DFT results

1. aqueous conversion of [CoCl2(H2O)4] (octahedral, quartet) to [CoCl2(H2O)3] (trigonal bipyramidal, quartet), balanced by liquid water: LC-ωPBE-D3(BJ)/SMD//B3LYP-D4 with no outer waters (remark: not checked against measurements) standard Gibbs free energy change at 25 °C -8.5 kJ mol⁻¹
2. gas-phase dissociative electron attachment e⁻ + Ir(allyl)(CO) → Ir(CO) + allyl⁻: r2SCAN-D4//ωB97X-D3(BJ) (remark: not checked against measurements) reaction threshold energy from thermochemistry at 0 K 2.54 eV
3. reaction MoO(PhEt)* → MoO* + PhEt* on Mo(111), PhEt: ethylbenzene: optB88-vdW//rev-vdW-DF2 (remark: this method puts whole depositions too far uphill) reaction energy with each species adsorbed separately 0.28 eV
4. reaction of H₂O₂ with Hf(OH)₂F–OHf(OH)₃ (model compound for HfO₂) in water that cleaves the Hf–O linkage but not the reagent's O–O bond, 3 further explicit waters, etchant at 1 mol/L, a path on which the metal first binds the new group: r2SCAN-D4/SMD//B3LYP-D4 (remark: this method missed its lab check; no saddle was found, so a constrained structure stands in for it; includes the metal's uptake of water; the metal may hold too few waters; forms with a further bridge, which can be much lower, were left out) ΔG‡(TS1) vs. separated reactants (Hf–O formation, 25 °C) -50.0 kJ mol⁻¹
5. the gas-phase dissociation SnF(dmamp) → Sn(dmamp) + F, dmamp: 1-dimethylamino-2-methyl-2-propoxo: r2SCAN-D4//ωB97X-D3(BJ) (remark: not checked against measurements) bond dissociation energy at 0 K 5.50 eV
6. quartz (silicon dioxide) in P3₂21, point defect V_{Si}, net spin 0 μB at charge -2 and 1 μB at charge -3: HISS (remark: an unsure charge correction) ΔQ (-2/-3) 9.22 amu^½ Å, largest atom displacement on changing charge state, -2/-3 1.43 Å
7. the reaction Ti(N(CH3)2)4(g) + Al(CH3)3(g) + 7/2 H2(g) → TiAl(s) + 4 HN(CH3)2(g) + 3 CH4(g): optB88-vdW//rev-vdW-DF2 (remark: this method missed its lab check, putting depositions too far uphill) ΔE_elec of reaction -0.60 eV, Gibbs reaction energy at 200 °C, all gases at 1 bar each -0.83 eV, Gibbs reaction energy at 300 °C, all gases at 1 bar each -1.01 eV, Gibbs reaction energy at 400 °C, all gases at 1 bar each -1.16 eV
8. a rearranged form of bare monoclinic HfO2(001), after replacing 8.5 O per nm² by S, 1.05 nm² cell: r2SCAN+rVV10 (remark: a rebuilt layer, which a real surface needn't reach; from a provisional projection) mean ICOHP per S-Hf bond, added S with 2 Hf neighbors -5.45 eV, average covalent bond order ICOBI between S and Hf for newly added S bonded to 2 Hf 1.02
9. low-density amorphous InGaZnO₄ (4.75 g/cm³), O atom (bonded to 1 In, 1 Ga and 1 Zn; 3.36 Å from the defect) at an O vacancy holding one H (charge -1; as H on metal; the missing O was bonded to 2 In, 1 Ga and 1 Zn; nearest metals Ga at 1.7 Å, Zn at 2.6 Å, In at 2.6 Å, In at 3.0 Å and Zn at 3.4 Å): HSE06 on r2SCAN geometries (remark: such values missed their lab check; a learned potential made the glass; it may ionize in a larger cell; metals trap two of the electrons, and in HSE06 such forms are almost never as stable as charge +1; includes a lasting rearrangement of the glass) nuclear quadrupole coupling constant C_Q of ¹⁷O 5.81 MHz
10. Si₃Ge:In (P-4m2, [In] = 2.5×10²⁰ cm⁻³, 2.08% of Ge sites), ordered alloy, periodic array of neutral dopants, at the undoped r2SCAN lattice, no spin-orbit coupling: r²SCAN (remark: the same calculation in HSE06 missed its lab check) calculated hole-induced band gap change in the pristine host (jellium model, equal carrier density) 0.005 eV, optical mass m_opt with the acceptors replaced by host atoms and jellium at the same hole count 0.317 mₑ, unscreened plasma energy of the undoped host at the same hole concentration with a jellium background 1.04 eV
11. cubic diamond (carbon), point defect Fᵢ, neutral, 1 unpaired electron, 1e20 defects/cm³: r2SCAN + T-matrix and Boltzmann transport (remark: this method missed its lab check; leaves out scattering by the defect's spin or reorientation; rough, as an atom is too loosely held to be harmonic) mean phonon scattering rate at 4 THz due solely to defect-induced IFC changes 1.0 ns⁻¹, mean phonon scattering rate at 6 THz due solely to defect-induced IFC changes 13 ns⁻¹, mean phonon scattering rate at 8 THz due solely to defect-induced IFC changes 250 ns⁻¹, mean phonon scattering rate at 12 THz due solely to defect-induced IFC changes 110 ns⁻¹, mean phonon scattering rate at 16 THz due solely to defect-induced IFC changes 100 ns⁻¹, mean phonon scattering rate at 24 THz due solely to defect-induced IFC changes 99 ns⁻¹
12. production of NCO⁻ plus Hf(NCO)₂ by dissociative attachment of a free electron to vapor-phase Hf(NCO)₃: ωB97M-V//ωB97X-D3(BJ) (remark: not checked against measurements) reaction threshold energy from thermochemistry at 0 K 1.71 eV
13. an isolated pair of neutral Se and Xe atoms, lowest electronic state found, relative to the separate atoms: scalar-relativistic Hartree-Fock (remark: not checked against measurements) V(r = 1.3 Å) 74.82 eV, V(r = 1.4 Å) 51.90 eV, V(r = 1.5 Å) 35.86 eV, V(r = 1.6 Å) 24.71 eV, V(r = 1.8 Å) 11.78 eV, V(r = 2 Å) 5.877 eV
14. anatase (titania), point defect Agᵢ: HSE (remark: a lower state may be missing; less sure for a partly filled d or f shell; the host's gap is unsure; this method missed its lab check) triple donor level (3+/2+) above Ev 1.75 eV, triple donor level (3+/2+) below Ec 1.94 eV, double donor level (2+/+) above Ev 2.01 eV, double donor level (2+/+) below Ec 1.67 eV
15. La,Y-codoped polar orthorhombic (Pca2_1) ZrO₂ with La on 3.12% and Y on 3.12% of the cation sites and compensating vacancies on 1.56% of the O sites, stress-free, one quasi-random Zr30LaYO63 cell: HSE (remark: not checked against measurements) unit-cell parameter a 5.285 Å, b-axis lattice constant 5.075 Å, lattice constant c 5.117 Å
16. Ruddlesden-Popper phase Sr₂TiO₄ with 1 Zr substituted for Ti in a cell of 4 formula units, stress-free, space group P4/m, the ideal Ruddlesden-Popper cell's axes a ≤ b, single domain at 0 K and fixed strain: GGA-PBEsol (remark: the same calculation in r2SCAN+rVV10 missed its lab check) avg. static dielectric constant κ 94.5, a-axis static dielectric constant 132, static dielectric tensor component εbb 132, c-axis static dielectric constant 19.6
17. Cu4Al in P213, r2SCAN structure: HSE average Fermi velocity 6.99 ×10⁵ m/s
18. the gas-phase dissociative ionization e⁻ + GaCl(NH3) → GaCl + NH3⁺ + 2 e⁻: B2GP-PLYP-D3(BJ)//ωB97X-D3(BJ) (remark: not checked against measurements) reaction threshold energy from thermochemistry at 0 K 10.44 eV
19. N_O in amorphous In-Ga-Zn-O (In:Ga:Zn = 2:1:1): HISS (remark: a learned potential made the glass; not checked against measurements, and a related check on crystals missed) transition energy E(+1/-1), standard deviation over sites 0.28 eV, σ[ε(+1/-1) − EV] over sites 0.30 eV
20. reaction cyclo[CH2CH2CH2CHCHCH]* → chd* + H* on Si-terminated TiSi(210) (axes b < c < a), chd: 1,3-cyclohexadiene: r2SCAN+rVV10//rev-vdW-DF2 (remark: not checked against measurements) reaction energy with each species adsorbed separately 0.29 eV
21. Ge_Ga with added H near the a-Al₂O₃/a-InGa₃Zn₂O₈ interface, 2.1 Å into the amorphous InGa3Zn2O8 from interface 1: HSE (remark: one site in one model) spin-only total magnetic moment of the supercell, charge state 0 0.00 μ_B
22. dissociation of Al(CH₃CH(CH₂)CH₃)F* into AlF* and CH₃CH(CH₂)CH₃* on Al/Ir-terminated IrAl(110): r2SCAN+rVV10//rev-vdW-DF2 (remark: the same calculation in rev-vdW-DF2 missed its lab check) intrinsic activation energy of the surface step, from the adsorbed reactant 0.57 eV
23. CH₃NC(CH₃)NCH* + O* → CH₃NC(CH₃)NC* + OH* step on the (101̄5) surface of Ru: rev-vdW-DF2 carbon-hydrogen distance in the activated complex (bond being broken) 1.78 Å, hydrogen-oxygen distance in the activated complex (bond being formed) 1.04 Å, ν_imag of the transition state (magnitude, slab frozen) 48 cm^-1, net Bader charge on the adsorbate in the activated complex -1.20 e, ZPE difference between transition state and initial state -0.07 eV
24. cubic RuSi (ruthenium monosilicide) in Pm3̄m, free-standing wire, 0.81 nm across and running along [100],, 12 atoms per repeat, as Ru6Si6: r²SCAN (remark: magnetic here, unlike the bulk, perhaps spuriously; functionals differ widely on its moments; its moments gain little, and may vanish with more k-points) maximum atomic magnetic moment 0.14 μ_B, lowest signed atom-resolved magnetic moment (positive along the largest moment) -0.01 μ_B, summed site magnetic moments Σm_i per 12-atom cell 0.55 μ_B
25. zinc blende cadmium(II) sulfide, point defect C_{Cd}: DD-RSH-CAM most positive stable charge 2 e, lowest charge state that is stable 0.00 e
26. gaseous Te2⁺, doublet, cation of: ditellurium: ωB97X-D3(BJ) Hirshfeld net atomic charge on each tellurium 0.50 e, minimum stockholder (Hirshfeld) spin population at an individual Te atom 0.24, highest Hirshfeld spin population among the tellurium atoms 0.76
27. nickel (111) substrate carrying an adsorbed layer of atomic oxygen, 0.85 nm² cell: rev-vdW-DF2 (remark: not checked against measurements; the surface itself rearranges) mean energy of formation per adsorbate from O₂(g) at 14.2 per nm² -1.61 eV
28. non-crystalline In–Ga–Zn oxide with [In]:[Ga]:[Zn] = 1:3:6, Ga atom (neighbours O at 1.86, 1.93 and 1.94 Å; nearest metal Zn at 2.84 Å; 1.7 Å from the defect) with the most spin in its sphere at an O vacancy (charge +1; the missing O was bonded to 1 Ga and 3 Zn; nearest metals Ga at 1.7 Å, Zn at 2.1 Å, Zn at 2.4 Å, Zn at 2.7 Å and Zn at 3.3 Å): HSE06 on r2SCAN geometries (remark: a learned potential made the glass; this form is never the stable one in HSE06) Ns↑ − Ns↓ in the atom's PAW sphere 0.148 electrons, α minus β p-electron population in the atom's PAW sphere 0.091 electrons, atomic d spin population ρd within the PAW radius 0.008 electrons
29. clean Si(001)-2×1, reaction SiH2Cl2(g) → SiHCl2* + H* (dissociative adsorption) at the two atoms of one dimer (bare Ge and bare Ge), 2.36 nm² cell: r2SCAN+rVV10 difference in zero-point energy between the transition state and the adsorbed state -0.05 eV, ΔE_ZPE of the TS with respect to the separated reactants -0.04 eV, ZPE shift of the initial-state adsorption energy (before reaction) 0.01 eV, ΔZPE of reaction (separated reactants → product) 0.01 eV
30. bare Co(0001) slab, tetrakis(dimethylamido)zirconium adsorbed, 0.84 nm² cell: r2SCAN+rVV10 (remark: crowded by its periodic images) minimum N(molecule)–Co(surface) distance 2.01 Å, minimum Zr(molecule)–Co(surface) distance 2.90 Å, maximum fractional increase in the molecule's Zr-N bond length upon adsorption 13 %, net Bader charge on the adsorbed molecule -0.02 e
31. polar orthorhombic (Pca21) Hf₀.₅Zr₀.₅O₂, (111) film at -1% biaxial strain, one quasi-random Hf16Zr16O64 cell, uniform polarization reversal with oxygen crossing the cation planes, through Pbcm: LDA (remark: the same calculation in r2SCAN+rVV10 missed its lab check; real films switch at far lower fields) forward intrinsic coercive field (maximum-slope estimate from the switching path) 16.1 MV/cm, intrinsic coercive field from the maximum slope of the switching path, backward 16.2 MV/cm
32. cubic Y2O3 in Ia-3, N on O's site, charge +3, spin 1, about C1 symmetry, nucleus: N with 1 O at 1.26 Å and 3 Y at 2.45 to 2.72 Å, part of the defect and with the most spin: HSE (remark: this charge is never the stable one) nitrogen-14 hyperfine interaction tensor eigenvalue closest to zero -15.8 MHz, ¹⁴N A-tensor eigenvalue of intermediate magnitude 38.1 MHz, A(¹⁴N) principal value (largest in magnitude) 39.8 MHz, core contribution to A_iso(¹⁴N) -34.8 MHz